Calculated properties

[rev-vdW-DF2] bare β-Ga2O3(010), ordered monolayer of the carboxylic acid C19H38O2 (R-COOH → RCOO* + H*, R = octadecyl, H* on a surface anion), 4.37 molecules per nm², 3 per cell: n(gauche) for the tail bonds = 0 per cell, average number of bonds formed with the substrate = 1.67 per molecule, average length of the bonds between the molecule's oxygen and surface gallium = 1.99 angstrom
[HSE06] diamond cubic Si, Au_Si–Bi_Si complex, charge +1, spin 3/2, about C3v symmetry, nucleus: Si with 3 Si at 2.34 Å and 1 Au at 2.41 Å, 2.41 Å from the atom with the most spin, mean of 3 alike (remark: the ground state is unsure; the isotropic part lacks core polarization): weakest principal silicon-29 hyperfine coupling = -10.4 MHz, ²⁹Si principal hyperfine coupling constant (intermediate in magnitude) = -11.3 MHz, ²⁹Si HF tensor principal value Aii (largest in magnitude) = -44.9 MHz
[harmonic transition-state theory on r2SCAN+rVV10//rev-vdW-DF2] surface reaction NiCl2(ads) → NiCl(ads) + Cl(ads) on Ni/Si-terminated NiSi(111) initially covered with 2.6 H adatoms per nm², 1.16 nm² surface supercell (remark: the same calculation in rev-vdW-DF2 missed its lab check on clean surfaces' barriers; the layer rearranges into a higher form than its reference, and a lower one may exist): 300 °C reverse rate constant per site at unit coverages, log10(k/s⁻¹) = 5.2, log10 γ (reaction probability per gas-phase collision with the surface, no blocking by the layer, 300 °C) = 0.0
[PW6B95-D3(BJ)//ωB97X-D3(BJ)] gas-phase conversion of WOCl4 to WOBrCl3 via protonolysis by HBr with release of HCl (remark: the same calculation in ωB97M-V missed its lab check on activation energies): enthalpy barrier at 298 K with respect to the free reactants on the singlet potential energy surface = 35.5 kJ/mol
[TASK] O vacancy with added NH near the interface of amorphous SiO2 on β-Ga2O3(-201), depth 1.0 Å in β-Ga2O3 (from interface 1) (remark: one site in one model; the passivant doesn't stay bonded at the defect; the same calculation in HSE06 missed its lab check): (+1/0) charge transition level above the VBM of β-Ga2O3 = 0.55 eV
[r2SCAN+rVV10] 4H-SiC(0001) surface with every top-layer Si capped by one H, after 3.1 H per nm² are exchanged for Cl, reaction H(surface) + 1/2 Cl2(g) → Cl(surface) + 1/2 H2(g), surface unit cell of 0.98 nm² (remark: this method missed its lab check on metals; on the hexagonally stacked one of this polytype's two terraces): coverage-averaged reaction energy, 0 → this coverage = -1.94 eV
[PBEsol on r2SCAN geometries] IrAl (space group Pm-3m, no. 221), Cd diffusing by the vacancy mechanism, Al-site substitutional–vacancy pair, vacancy also on the Al site (remark: not checked against measurements; activation energies built on it missed their lab check): barrier to long-range 3D migration = 2.31 eV, highest saddle-point energy for solute jumps, relative to the most stable solute–vacancy pair = 2.31 eV
[ωB97X-D3(BJ)] gaseous NbCl5(C2H4)⁻, doublet, anion of: pentachloro(ethylene)niobium: largest angle subtended at Nb by two Cl atoms = 179 °
[r2SCAN+rVV10//rev-vdW-DF2] SiH2F* → SiHF* + H* on Si-terminated ZrSi2(021) (c < a < b) (remark: the same calculation in rev-vdW-DF2 missed its lab check): forward activation barrier from the adsorbed reactant = 0.54 eV
[r2SCAN+rVV10] Zn substituting for Ga at the 180° domain wall on (21-30) in wurtzite GaN, IDB* inversion domain boundary, kinks every 2½ unit cells, wall step by motion of these kinks, defect charge -1, 1 defect per 87 Å² of wall (remark: not checked against measurements; uncorrected for its images' field, which can attract the wall): Eb (wall step through the defect, easier direction) = 1.068 eV, energy barrier for the domain wall to step through the defect in the harder direction = 1.070 eV, maximum cumulative energy rise as the domain wall passes the defect, easier direction = 1.246 eV, highest overall energy barrier for domain-wall motion past the defect in the harder direction = 1.292 eV
[PBEsol on rescaled r2SCAN geometries] OsAl (space group Pm-3m), free-standing 0.43 nm thick (111) film, 5 atomic layers, both faces Al-terminated, 300 K, current along [1-21] (remark: not checked against measurements; functionals differ widely on its moments): width-normalised Sharvin conductance GSh/W = 5.72 G₀/nm, G_ballistic/A = 1.03 ×10¹⁵ S/m², conductance per unit cross section relative to bulk in the ballistic limit = 0.743, conductivity relative to bulk at the same constant relaxation time = 0.472
[r2SCAN] HfB2 (space group P6/mmm, no. 191), Li diffusing by the vacancy mechanism, Hf-site substitutional–vacancy pair, vacancy also on the Hf site (remark: not checked against measurements; may not be converged with the cell's size): solute–vacancy binding energy (positive = attractive) = -0.59 eV